First-principles data

We ran r²SCAN on LaMgPd in P-62m and found that its energy of the highest-frequency phonon mode is 33 meV.
When Sc3NiC4 in Immm is calculated with r²SCAN, the square root of the per-axis mean-square displacement (MSD) of Sc at 0 K is 0.039 Å, the square root of the per-axis mean-square displacement (MSD) of Ni at 0 K is 0.037 Å and the square root of the per-axis mean-square displacement (MSD) of C at 0 K is 0.055 Å.
We ran r2SCAN+SOC on CuTaS3 in Pnma (remark: The undoped crystal's own electrons and holes change the coefficient by 10 μV/K or more up to 10¹⁹ per cm³ at 600 K and up to 10²⁰ at 900 K, and the second set's often at heavier doping and lower temperature too. Those values, of which some even have their sign reversed, hang on the gap, and on giving electrons and holes the same relaxation time. r2SCAN usually makes a gap too narrow. HSE06 gives these bands a gap of 1.15 eV) and found that its electrical conductivity per relaxation time σ/τ of the undoped material at 300 K is 3.5e-05 ×10¹⁸ per Ω m s, its electrical conductivity per relaxation time σ/τ of the undoped material at 600 K is 0.033 ×10¹⁸ per Ω m s and its electrical conductivity per relaxation time σ/τ of the undoped material at 900 K is 0.39 ×10¹⁸ per Ω m s.
When SnCu2BaSe4 in Ama2 is calculated with r2SCAN+rVV10 and r2SCAN, the single-crystal elastic constant C11 is 85.6 GPa, the single-crystal elastic constant C12 is 28.3 GPa, the single-crystal elastic constant C13 is 35.7 GPa, the single-crystal elastic constant C22 is 63.0 GPa, the single-crystal elastic constant C23 is 20.7 GPa and the single-crystal elastic constant C33 is 86.4 GPa.
When Ba3Zn3TeO14P2 in P321 is calculated with r²SCAN, the square root of the per-axis mean-square displacement (MSD) of Ba at 0 K is 0.038 Å, the square root of the per-axis mean-square displacement (MSD) of Zn at 0 K is 0.044 Å, the square root of the per-axis mean-square displacement (MSD) of P at 0 K is 0.041 Å, the square root of the per-axis mean-square displacement (MSD) of Te at 0 K is 0.032 Å and the square root of the per-axis mean-square displacement (MSD) of O at 0 K is 0.062 Å.
When BaMn2V2O8 in I41/acd (at 300 K) is calculated with r2SCAN+U, the heat-carrier mean free path (median) is 14 nm, the median group velocity vg of the heat carriers is 2.2 km/s and the median phonon lifetime (heat-carrying modes) is 6.1 ps.
Experimentally, PbTeO3 (plumbotellurite, α, orthorhombic) has a refractive index of 2.23 (at 589 nm). When tetragonal PbTeO3 is calculated with HSE, the ion-clamped dielectric constant is 4.67, the refractive index n is 2.16, the birefringence δ is 0.040, the reflectivity below the band gap is 0.135 and the electronic part of the polarisability (αel) is 11.3 Å³ per formula unit.
When 0D Cs3Sb2I9 is calculated with r2SCAN+rVV10, the Cs-projected mean phonon frequency is 36 cm^-1, the Sb-projected mean phonon frequency is 110 cm^-1 and the I-projected mean phonon frequency is 63 cm^-1.